{"formula": "monoclinic Tb2LaK3Se6", "sg": "No. 12", "xc": "r²SCAN+rVV10", "m_e* at 2° from the ab-plane normal [mₑ]": 0.71, "electron mass transverse to that direction [mₑ]": 0.52}
{"formula": "orthorhombic TcCeH4", "sg": "No. 40", "xc": "r2SCAN", "energy separation to the next valence band of the same spin [eV]": 0.50}